{"formula": "CdHgSe2", "sg": "Pmn21", "case": "Bi substituting for Se (next to 1 Cd and 3 Hg), 25% Bi", "xc": "r²SCAN", "a [Å]": 4.162, "length of lattice vector b [Å]": 9.050, "unit-cell edge length c [Å]": 6.471, "average distance from the dopant site to its 4 nearest neighbors [Å]": 2.922, "atomic volume change ΔΩ/Ω_0 [%]": 4.021}
{"formula": "hexagonal H₂CdO₂", "case": "Al_Cd defect, +1% biaxial strain in the (0001) plane (indexed on the ordered cell), 1 in 6", "xc": "rev-vdW-DF2", "a [Å]": 3.578, "unit-cell edge length c [Å]": 4.595, "average distance from the dopant site to its 6 nearest neighbors [Å]": 1.969, "atomic volume change ΔΩ/Ω_0 [%]": 0.435}
{"formula": "Mg₄CdCuO₆", "sg": "P2/m", "xc": "LDA", "a [Å]": 5.261, "length of lattice vector b [Å]": 2.962, "unit-cell edge length c [Å]": 7.539, "β (conventional cell) [°]": 94.69}
{"formula": "Ga3PAs2", "sg": "Imm2", "xc": "PBE", "a [Å]": 4.008, "length of lattice vector b [Å]": 12.01, "unit-cell edge length c [Å]": 5.658, "volumetric mass density [g cm⁻³]": 4.754, "average nearest-neighbor distance [Å]": 2.421, "average distance between Ga and its 4 nearest neighbours [Å]": 2.453}
{"formula": "ScGaO3", "sg": "R3c", "case": "Sn substituting for Ga, 1 in 8", "xc": "PBE", "a [Å]": 5.275, "unit-cell edge length c [Å]": 14.19, "average distance from the dopant site to its 6 nearest neighbors [Å]": 2.220, "atomic volume change ΔΩ/Ω_0 [%]": 3.371}
{"formula": "VNbC₂", "sg": "R3̄m", "xc": "PBE", "a [Å]": 3.074, "unit-cell edge length c [Å]": 14.90, "volumetric mass density [g cm⁻³]": 6.858, "average nearest-neighbor distance [Å]": 2.147, "shortest interatomic distance d_min [Å]": 2.128}
{"formula": "YSc₃AlN₅", "sg": "Cm", "case": "Si_N defect (next to 4 Sc and 2 Y), 1-in-15 replacement", "xc": "r²SCAN", "a [Å]": 10.68, "length of lattice vector b [Å]": 3.249, "unit-cell edge length c [Å]": 8.052, "average distance from the dopant site to its 6 nearest neighbors [Å]": 2.525, "atomic volume change ΔΩ/Ω_0 [%]": 5.254}
{"formula": "fluorite-type SrCl2", "sg": "Fm-3m", "xc": "PBEsol", "a [Å]": 6.908, "experimental value": "a = 7 Å (cubic)"}
{"formula": "Ir₆Pt", "sg": "R3̄m", "xc": "PBE", "a [Å]": 2.748, "unit-cell edge length c [Å]": 47.12}
{"formula": "InGaTe₂", "sg": "P6̄m2", "xc": "PBE+D3(BJ)", "a [Å]": 4.200, "unit-cell edge length c [Å]": 17.00}
{"formula": "MnFeNi₂", "sg": "Pmmm", "xc": "PBE", "a [Å]": 2.626, "length of lattice vector b [Å]": 3.431, "unit-cell edge length c [Å]": 5.256, "volumetric mass density [g cm⁻³]": 8.001, "average nearest-neighbor distance [Å]": 2.522, "shortest interatomic distance d_min [Å]": 2.516}
{"formula": "Sb2Te3", "sg": "Pnma", "xc": "PBE+D3(BJ)", "a [Å]": 12.50, "length of lattice vector b [Å]": 4.219, "unit-cell edge length c [Å]": 12.01, "volumetric mass density [g cm⁻³]": 6.565, "average nearest-neighbor distance [Å]": 2.912, "average interlayer distance d [Å]": 6.251, "experimental value": "Sb2Te3 (R-3m): density = 6.44 g/cm³ (298 K)"}
{"formula": "NbMoCSi", "sg": "P3m1", "xc": "r²SCAN", "a [Å]": 3.001, "unit-cell edge length c [Å]": 6.774}
{"formula": "GaAl₃As₄", "sg": "Pm", "xc": "PBE", "a [Å]": 6.657, "length of lattice vector b [Å]": 4.047, "unit-cell edge length c [Å]": 7.007}
{"formula": "CsRbTeBr6", "sg": "F-43m", "xc": "PBE", "a [Å]": 11.21}
{"formula": "Hg₂ZnTe₃", "sg": "Imm2", "case": "Bi_Te defect (next to 2 Hg and 2 Zn), doped with 6.67% bismuth", "xc": "PBE", "a [Å]": 4.603, "length of lattice vector b [Å]": 13.79, "unit-cell edge length c [Å]": 6.501, "average distance from the dopant site to its 4 nearest neighbors [Å]": 2.797, "atomic volume change ΔΩ/Ω_0 [%]": 0.405}
{"formula": "Sn₂SiGe₃", "sg": "P3m1", "xc": "PBEsol", "a [Å]": 4.197, "unit-cell edge length c [Å]": 10.27, "volumetric mass density [g cm⁻³]": 5.123, "average nearest-neighbor distance [Å]": 2.487, "smallest separation between two non-hydrogen atoms [Å]": 2.410}
{"formula": "SiGe", "sg": "I4̄m2", "case": "biaxially strained by -0.8% in the (001) plane", "xc": "PBEsol", "a [Å]": 3.891, "unit-cell edge length c [Å]": 16.79}
{"formula": "HfZr₂TiO₈", "sg": "Pm", "xc": "PBEsol", "a [Å]": 6.345, "length of lattice vector b [Å]": 3.945, "unit-cell edge length c [Å]": 9.463, "volumetric mass density [g cm⁻³]": 3.763, "average nearest-neighbor distance [Å]": 1.933, "β (conventional cell) [°]": 90.06}
{"formula": "zinc silicate", "sg": "Pbam", "xc": "PBEsol", "a [Å]": 4.926, "length of lattice vector b [Å]": 9.368, "unit-cell edge length c [Å]": 2.778, "volumetric mass density [g cm⁻³]": 5.772, "average nearest-neighbor distance [Å]": 1.855, "shortest interatomic distance d_min [Å]": 1.803, "experimental value": "Zn2SiO4 (willemite, R-3): density = 4.17 g/cm³ (X-ray density from cell)"}
{"formula": "TiPtSi₂", "sg": "Pmn2₁", "xc": "PBE", "a [Å]": 3.566, "length of lattice vector b [Å]": 5.517, "unit-cell edge length c [Å]": 6.308, "volumetric mass density [g cm⁻³]": 8.007, "average nearest-neighbor distance [Å]": 2.528, "shortest interatomic distance d_min [Å]": 2.510}
{"formula": "InGa₂N₃", "sg": "Cm", "case": "Cd_In defect (site 1 of 2), 1-in-4 replacement", "xc": "PBEsol", "a [Å]": 17.13, "length of lattice vector b [Å]": 3.260, "unit-cell edge length c [Å]": 5.737, "average distance from the dopant site to its 4 nearest neighbors [Å]": 2.183, "atomic volume change ΔΩ/Ω_0 [%]": 0.009}
{"formula": "rock-salt ZrN", "sg": "Fm-3m", "xc": "r²SCAN", "a [Å]": 4.586, "experimental value": "a = 4.577 Å (fcc)"}
{"formula": "TiHfCN", "sg": "I-4m2", "case": "Mo substituting for Ti, 1 in 8", "xc": "r²SCAN", "a [Å]": 4.447, "unit-cell edge length c [Å]": 8.927, "average distance from the dopant site to its 6 nearest neighbors [Å]": 2.270, "atomic volume change ΔΩ/Ω_0 [%]": 0.069}